We ran DFT-r2SCAN on an O atom (bonded to 3 Ga; 3.67 Å from the defect) at interstitial H (charge +1; as a hydroxyl; nearest metals Ga at 2.5 Å, Ga at 2.5 Å, Ga at 2.7 Å, Ga at 2.9 Å and Ga at 3.1 Å) in amorphous Ga2O3 (a-Ga2O3) (remark: such values missed their lab check; a learned potential made the glass) and found that its quadrupole coupling C_Q of ¹⁷O is 5.77 MHz and its field-gradient asymmetry η is 0.35.
When an O atom (bonded to 4 In at 2.14 to 2.32 Å) in amorphous In-Ga-O with In:Ga = 3:1 (no defects, quench #8) is calculated with DFT-r2SCAN (remark: such values missed their lab check; a learned potential made the glass), the quadrupole coupling C_Q of ¹⁷O is -1.30 MHz and the field-gradient asymmetry η is 0.44.
We ran LAK on r2SCAN geometries on an O atom (bonded to 1 In and 3 Zn; 3.36 Å from the defect) at interstitial H (charge +1; as a hydroxyl; nearest metals Zn at 2.3 Å, Zn at 2.5 Å, Zn at 2.5 Å, Zn at 2.5 Å and In at 2.6 Å) in amorphous In-Zn-O with In:Zn = 1:3 (remark: such values missed their lab check; a learned potential made the glass) and found that its quadrupole coupling C_Q of ¹⁷O is 3.38 MHz.
We ran HSE06 on r2SCAN geometries on an O atom (bonded to 4 In at 2.15 to 2.28 Å) in amorphous In2O3 (a-In2O3) (no defects, quench #6) (remark: such values missed their lab check; a learned potential made the glass) and found that its quadrupole coupling C_Q of ¹⁷O is 2.33 MHz.
When an O atom (bonded to 1 Ga and 3 Zn; 2.85 Å from the defect) at an O vacancy with one H 3.9 Å away (charge -1; as H on metal; the missing O was bonded to 3 Ga; the metals nearest to the vacant site are Ga at 1.3 Å, Ga at 1.5 Å, Zn at 1.8 Å, Zn at 3.2 Å and Zn at 3.3 Å) in amorphous Ga-Zn-O with Ga:Zn = 1:1 is calculated with HSE06 on r2SCAN geometries (remark: such values missed their lab check; a learned potential made the glass; metals trap two of the electrons), the quadrupole coupling C_Q of ¹⁷O is 3.05 MHz.
When an O atom (bonded to 2 Ga and 2 Zn at 1.83 to 2.11 Å) in amorphous In-Ga-Zn oxide (In:Ga:Zn = 1:3:2) (defect-free, quenched sample 6) is calculated with HSE06 on r2SCAN geometries (remark: such values missed their lab check; a learned potential made the glass), the quadrupole coupling C_Q of ¹⁷O is 4.21 MHz.
When an O atom (bonded to 2 In and 2 Zn; to 1 In and 3 Zn without the defect; 1.80 Å from the defect) at an O vacancy (charge +2; the missing O was bonded to 2 In and 2 Zn; nearest metals In at 2.2 Å, Zn at 2.3 Å, Zn at 2.5 Å, In at 2.7 Å and Zn at 2.9 Å) in amorphous In-Zn-O with In:Zn = 1:1 is calculated with LAK on r2SCAN geometries (remark: such values missed their lab check; a learned potential made the glass; includes a lasting rearrangement of the glass; the sign means little, as η is near 1), the quadrupole coupling C_Q of ¹⁷O is 1.61 MHz.
We ran HSE06 on r2SCAN geometries on an O atom (bonded to 1 Ga and 3 Zn; 3.74 Å from the defect) at interstitial H (charge -1; as a hydroxyl; nearest metals Zn at 2.2 Å, Zn at 2.4 Å, Zn at 2.5 Å, Zn at 2.6 Å and Zn at 2.7 Å) in amorphous Ga-Zn-O with Ga:Zn = 1:2 (remark: such values missed their lab check; a learned potential made the glass; metals trap two of the electrons, and in HSE06 such forms are almost never as stable as charge +1; includes a lasting rearrangement of the glass) and found that its quadrupole coupling C_Q of ¹⁷O is 2.79 MHz.
We ran DFT-r2SCAN on an O atom (bonded to 3 In and 1 Ga; 3.35 Å from the defect) at interstitial H (charge +1; as a hydroxyl; nearest metals In at 2.5 Å, In at 2.6 Å, In at 2.8 Å, Ga at 2.8 Å and In at 3.1 Å) in amorphous In-Ga-O with In:Ga = 2:1 (remark: such values missed their lab check; a learned potential made the glass) and found that its quadrupole coupling C_Q of ¹⁷O is 3.77 MHz and its field-gradient asymmetry η is 0.26.
We ran DFT-r2SCAN on an O atom (bonded to 3 In and 1 Zn; 3.62 Å from the defect) at an O vacancy with one H 3.1 Å away (charge -1; as H on metal; the missing O was bonded to 3 In; the metals nearest to the vacant site are In at 1.5 Å, In at 2.1 Å, In at 2.4 Å, Zn at 2.4 Å and In at 3.6 Å) in amorphous In-Zn oxide (In:Zn = 2:1) (remark: such values missed their lab check; a learned potential made the glass; it may ionize in a larger cell; metals trap two of the electrons, and in HSE06 such forms are almost never as stable as charge +1; includes a lasting rearrangement of the glass) and found that its quadrupole coupling C_Q of ¹⁷O is 2.88 MHz and its field-gradient asymmetry η is 0.66.
We ran DFT-r2SCAN on an O atom (bonded to 2 In and 1 Ga at 1.85 to 2.15 Å) in amorphous multicomponent oxide with In, Ga and Zn cations in a mole ratio of 3:2:1 (no defects, quench #6) (remark: such values missed their lab check; a learned potential made the glass) and found that its quadrupole coupling C_Q of ¹⁷O is 5.33 MHz and its field-gradient asymmetry η is 0.22.
When an O atom (bonded to 2 In and 1 Ga at 1.99 to 2.09 Å) in amorphous multicomponent oxide with In, Ga and Zn cations in a mole ratio of 4:1:1 (no defects, quench #5) is calculated with HSE06 on r2SCAN geometries (remark: such values missed their lab check; a learned potential made the glass), the quadrupole coupling C_Q of ¹⁷O is 6.34 MHz.
We ran LAK on r2SCAN geometries on an O atom (bonded to 4 In; 2.85 Å from the defect) at an O vacancy (charge +2; the missing O was bonded to 3 In; nearest metals In at 1.9 Å, In at 2.1 Å, In at 3.0 Å, In at 3.6 Å and In at 3.7 Å) in amorphous In-Zn-O with In:Zn = 5:1 (remark: such values missed their lab check; a learned potential made the glass; includes a lasting rearrangement of the glass) and found that its quadrupole coupling C_Q of ¹⁷O is 2.97 MHz.
When an O atom (bonded to 1 In and 2 Ga; 2.99 Å from the defect) at an O vacancy (charge 0; the missing O was bonded to 1 In and 2 Ga; nearest metals Ga at 1.5 Å, In at 1.9 Å, Ga at 2.4 Å, Ga at 3.3 Å and Ga at 3.7 Å) in amorphous multicomponent oxide with In, Ga and Zn cations in a mole ratio of 2:3:1 is calculated with LAK on r2SCAN geometries (remark: such values missed their lab check; a learned potential made the glass), the quadrupole coupling C_Q of ¹⁷O is 2.71 MHz.
When an O atom (bonded to 1 Ga and 2 Zn at 1.83 to 2.00 Å) in amorphous Ga-Zn-O with Ga:Zn = 2:1 (no defects, quench #4) is calculated with HSE06 on r2SCAN geometries (remark: such values missed their lab check; a learned potential made the glass), the quadrupole coupling C_Q of ¹⁷O is -3.68 MHz.
We ran DFT-r2SCAN on an O atom (bonded to 3 Ga; 2.86 Å from the defect) at interstitial H (charge -1; as H on metal; nearest metals Ga at 1.5 Å, Zn at 2.2 Å, Ga at 2.7 Å, Ga at 3.0 Å and Ga at 3.3 Å) in amorphous Ga-Zn-O with Ga:Zn = 5:1 (remark: such values missed their lab check; a learned potential made the glass; usually not the lowest form at this charge; includes a lasting rearrangement of the glass) and found that its quadrupole coupling C_Q of ¹⁷O is 6.46 MHz and its field-gradient asymmetry η is 0.12.